PBE predicts that germanium-I has an electronic density of states near the Fermi level (within about 0.4 eV) of 0.044 states/eV per atom and a maximum zone-centre phonon frequency ω_max of the modelled cell of 276.4 cm⁻¹.